Computed values

Calculations on AlGa₃InSbAs₄ (Cm, no. 8) with r²SCAN yield a crystallographic density Dx of 5.107 g/cm3, an average nearest-neighbor distance of 2.490 angstrom, an a-axis length of 21.49 angstrom, a b of 4.139 angstrom, a unit-cell edge length c of 5.868 angstrom and a conventional unit cell angle β of 105.8 deg.